compound & symmetry & case & lab value & theory & computed minimum vertical band gap [eV] \\
\hline
strontium pyrotantalate (Sr2Ta2O7) & Cmc2_1, orthorhombic & +1.5% uniaxial deformation along [010], cell otherwise fixed & unstrained Sr2Ta2O7 (Cmcm): band gap 4.6 eV (powder) & SCAN & 3.357 \\